Computed values

[r²SCAN+rVV10] bare Mo(110), reaction MoF6 → MoF5* + F* at a full inhibitor layer of 3-hexyne (bound by hexyne → C6H9* + ½ H2; 3.3 per nm²), 1.54 nm² cell: reacting Mo-F distance at the transition state (shorter of two) = 2.05 Å, longer forming-or-breaking Mo-F distance at the TS = 2.57 Å, r‡(Mo–Mo) of the reacting pair = 4.20 Å